First-principles data

Ag2CdS2Se2Si [P1]; DFT (PBEsol); effective mass of electrons: 0.12 m_0
Ca2O5W [C2]; DFT (r2SCAN); effective mass of electrons: 2.80 m_0
ordered InSe0.25S1.75 [Cm]; r²SCAN+D3(BJ); effective mass of electrons: 0.24 m_0
Cu4GeSe6Si [Cm]; vdW-DF-cx (remark: doubtful: the gap is so narrow that the bands may be inverted); effective mass of electrons: 0.07 m_0
AlGaIn10P12 [Cm]; DFT (r2SCAN); effective mass of electrons: 0.10 m_0
O4Sr5 [I4/m]; mTASK (remark: doubtful); effective mass of electrons: 0.71 m_0
Ag2SnTiS4 [Pmn21]; HISS; effective mass of electrons: 0.88 m_0
Nb3O10V [Pm]; rev-vdW-DF2; effective mass of electrons: 1.20 m_0
silver chromium thiophosphate [P2/c], 2D sheet, 1 layer; rVV10 (remark: not the ground state); effective mass of electrons: 1.58 m_0
Ac4Cd4AsP3O4 [I4mm]; DFT (r2SCAN); effective mass of electrons: 0.28 m_0
Cd4S3Te3Zn2 [Cm]; DFT (r2SCAN); effective mass of electrons: 0.12 m_0
Al4As3GaP2 [R3m]; DFT-LDA; effective mass of electrons: 0.34 m_0
boron monoselenide [Fmm2], 2D sheet, 3 layers; rVV10 (remark: doubtful); effective mass of electrons: 0.33 m_0
mercurous sulfate [P2/c]; rev-vdW-DF2; effective mass of electrons: 0.37 m_0
Y4Hf2ZrO12 [P1]; DFT (r2SCAN) (remark: doubtful); effective mass of electrons: 1.92 m_0
CuHg2AlSe4 [I-4]; hybrid DFT (HSE06); effective mass of electrons: 0.08 m_0
ClIPdSe [P-1]; rev-vdW-DF2; effective mass of electrons: 0.44 m_0
Cd5SSe2Te2 [Cm]; DFT (PBEsol); effective mass of electrons: 0.05 m_0
Br5ClKMgSb [P1]; DFT (PBEsol) (remark: doubtful); effective mass of electrons: 1.01 m_0
Bi2S2Te [R3m]; mTASK; effective mass of electrons: 0.31 m_0
BeZn3S4 [P-43m]; DFT (PBEsol); effective mass of electrons: 0.23 m_0
At2Cd [R-3m], 2D sheet, 1 layer; r²SCAN+D3(BJ); effective mass of electrons: 0.41 m_0
RaMg2S3 [Immm]; HLE16; effective mass of electrons: 0.55 m_0
Hg2S2SeTe2Zn3 [Cm]; DFT (r2SCAN); effective mass of electrons: 0.07 m_0